Calculated properties

| Compound | Symmetry | System | Theory | Remark | Result |
|---|---|---|---|---|---|
| one CH₄ molecule on suspended graphene containing a single-ring six-atom hole | - | - | RPBE-D3(0) on r2SCAN+rVV10 geometries | r2SCAN+rVV10 missed its lab check on the few such cases measured; the molecule can also react with the sheet | E(physisorbed system) − E(clean surface) − E(free adsorbate) -0.131 eV |
| α-Al₂O₃(0001) fluorinated to 5.1 terminal F and 5.1 bridging F per nm² | - | etch step *AlF2 + HCl(g) → *AlF2-Cl + H (on 1 O) (HCl splitting its H-Cl bond), simulation cell of 1.37 nm² | r2SCAN+rVV10 | - | position of the slab's highest filled level prior to reaction, with the vacuum level set to zero -10.28 eV; vacuum-referenced lowest unoccupied eigenvalue of the slab prior to the step -3.75 eV; outward dipole moment of the cell at the TS relative to the unreacted surface 0.12 e Å |
| gaseous Sn(CH3)3(NH2) | - | - | ωB97X-D3(BJ) | - | electric dipole magnitude 1.21 D |
| adsorbed CH₃NH on Pt(111) | - | - | rev-vdW-DF2 | - | d(N_ads–Pt_surf), shortest 2.08 Å; d(C–H) in the adsorbate 1.10 Å; d(C–N) in the adsorbate 1.47 Å; d(N–H) in the adsorbate 1.03 Å |
| amorphous HfO₂ with 6.7 OH groups/nm² | - | surface Hf atom (bonded to 7 O, and to F of the adsorbate; 1.6 Å below the adsorbate-free surface's top heavy atom) beside intact adsorbed SiF2, adsorbed at a surface density of 0.84 × 10¹⁴ per cm² | HSE06 ΔSCF on r2SCAN+rVV10 geometries | its lab check passed, but had no case like this; one small patch, and a learned potential made the glass; its calibration, in a metal, may not carry over; less sure for a transition metal in a compound | BE(Hf 4f7/2) relative to E_vac of the surface prior to adsorption (single-line experimental calibration) 21.54 eV |
| wurtzite AlN | P63mc | O on N's site next to Sc on Al's site, charge 0, spin 1/2, about C1 symmetry, nucleus: N with 4 Al at 1.87 to 1.90 Å, 3.6 Å from the atom with the most spin | r2SCAN on HSE06 geometries | - | quadrupolar coupling constant C_Q for nitrogen-14 -0.24 MHz; Voronoi spin population of the atom 0.052 electrons |
| reaction Al(CH3)3* → Al(CH3)2* + CH3* on Al-terminated γ-TiAl(110) precovered with 6.6 I per nm² | - | in-plane cell area 1.37 nm² | harmonic transition-state theory on optB88-vdW//rev-vdW-DF2 | the same calculation in rev-vdW-DF2 missed its lab check on clean surfaces' barriers; the saddle has no imaginary mode on a rigid slab; the surface itself rearranges; the layer rearranges into a higher form than its reference, and a lower one may exist; may include a further rebuilding of the surface; getting through the layer probably has a higher barrier; may be too fast, as any rise to the separated fragments isn't counted | log10 of the reactive sticking coefficient at 300 °C, neglecting site blocking by the layer -21.1 |
| amorphous In-Zn oxide (In:Zn = 1:2) | - | O atom (neighbours Zn at 2.00 Å (which has 4 O), In at 2.12 Å (5 O), In at 2.17 Å (5 O), In at 2.42 Å (6 O); 2.68 Å from the defect) at an O vacancy (charge +2; the missing O was bonded to 2 In and 2 Zn; nearest metals Zn at 2.2 Å, Zn at 2.7 Å, In at 2.8 Å, In at 3.0 Å and Zn at 3.1 Å) | r2SCAN | not checked against measurements; a learned potential made the glass; without the cell's charged background, about 0.2 eV higher per unit of positive charge; with the core hole its sign may differ | initial-state contribution to the O 1s binding energy shift from the average over O atoms in the defect-free film 0.08 eV; initial-state O 1s core-level shift (CLS) from the same atom's binding energy in the pristine structure 0.56 eV |
| Ir(MeCp)(chd) adsorbed on Ir(211) precovered with 7.7 NH per nm² | - | 1.82 nm² cell, chd: 1,3-cyclohexadiene | optB88-vdW//rev-vdW-DF2 | the same calculation in rev-vdW-DF2 missed its lab check on clean surfaces; an adsorbate's ring lies on the surface, and has nearly left its metal; an adsorbed state may be short-lived; it binds differently on the clean surface | coverage-induced change in adsorption energy from the clean surface (positive if weaker) 2.95 eV |
| 4H-CSi | P6₃mc, No. 186 | Sc_{Si}-As_{Si}, 4H polytype, charge +1, spin 1/2, on the hexagonal site of Si and the quasi-cubic site of Si, about Cs symmetry, nucleus: C with 4 Si at 1.90 to 1.94 Å and 1 Sc at 2.89 Å, 3.18 Å from the atom with the most spin | PBEsol on HSE06 geometries | - | carbon-13 contact hyperfine coupling 2.00 MHz; anisotropic ¹³C HFC A_aniso (A∥ = A_iso + 2A_aniso) 3.69 MHz; Voronoi spin population of the atom 0.033 electrons |
| Al₃Ru₂ | I4/mmm, No. 139 | Ar at a vacancy trap on the Al sublattice, most stable inequivalent Al site, Ar with 5 Ru + 9 Al neighbours, including the vacancy formation energy, gaseous Ar reference, Al removed to elemental Al | PBEsol on rescaled r2SCAN geometries | not checked against measurements | heat of solution without zero-point correction 8.17 eV; E_sol incl. r2SCAN ZPE 8.21 eV |
| gaseous RuOI | - | name: iodooxoruthenium | binary-encounter-Bethe (BEB) theory on G0W0 levels//ωB97X-D3(BJ) | not checked against measurements; a ground state's spin is unsure | maximum total ionisation cross section by electron impact 12.6 Å²; position of the maximum in the electron ionisation cross-section 68 eV |
| SiH₂I₂* → SiH₂I* + I* step on IrSi(011) with Si termination, axes b < a < c, and 8.9 Cl per nm² preadsorbed | - | in-plane cell area 1.57 nm² | harmonic transition-state theory on RPBE//rev-vdW-DF2 | DFT didn't follow the whole path | log10 of the reverse reaction rate per site in s⁻¹ at unit coverages and 300 °C -0.2 |
| α-cristobalite SiO₂(101) with a single-silanol density of 4.9 nm⁻² | - | reaction O-Ge(OEt)3* + Se(SiMe3)2 → O-Ge(OEt)2(Se(SiMe3))* + SiMe3(OEt) (ligand swap with a co-reactant; following O-H* + Ge(OEt)4 → O-Ge(OEt)3* + EtOH; the grafted Ge is bonded to one O of the surface), in-plane supercell area of 1.63 nm² | HSE06-D3(BJ)//r2SCAN+rVV10 | - | computed initial band gap E_g of the thin slab with its surface states 7.05 eV; ε_HOMO of the starting slab relative to the vacuum level -8.11 eV; lowest unoccupied eigenvalue of the slab prior to the step (E_vac = 0) -1.06 eV; computed band gap E_g of the thin slab with surface states at the transition-state geometry 5.02 eV; computed E_gap (thin slab, incl. surface states, after reaction, any gas product removed) 5.63 eV; vacuum-referenced highest occupied level of the reacted slab once any volatile product has desorbed -6.58 eV |
| Si | Fd3̄m, No. 227 | hafnium interstitial at the Lomer edge dislocation, Burgers vector 1/2⟨110⟩, line along ⟨110⟩, glide plane (001), core structure: 5/7 ring, one defect per 15.4 Å of line | HSE06 on r2SCAN geometries | the same calculation in r2SCAN missed its lab check; may be much too strong, as the cell's other dislocations add to the shear; the crystal between the cell's cores is strongly sheared | binding energy to the dislocation (positive = attractive) at a Fermi level 0.23 eV above the VBM 1.38 eV; binding energy to the dislocation (positive = attractive) at a Fermi level 0.93 eV above the VBM 2.00 eV |
| pristine (0001) surface of hexagonal La₂O₃ | - | ordered monolayer of the phosphonic acid C12H27O3P (R-PO(OH)2 → RPO3H* + H*, R = dodecyl, H* on a surface anion), 2-molecule cell, 4.99 molecules/nm² | BEEF-vdW on rev-vdW-DF2 geometries | not checked against measurements; protons moved, so the layer isn't quite the equation's product; includes a rearrangement of the surface | monolayer formation energy per molecule from the uncoated substrate and the vapor (negative values favorable) -2.25 eV |